[HSE06] substitutional Ti on an Ga site with added H near the amorphous Al2O3/amorphous InGa3Zn2O8 interface, a-InGa3Zn2O8 side of interface 1, d = 2.2 Å (remark: one site in one model; this method missed its lab check): isotropic part of the 47Ti hyperfine tensor at the atom with the largest spin, charge state +1 = -38.0 MHz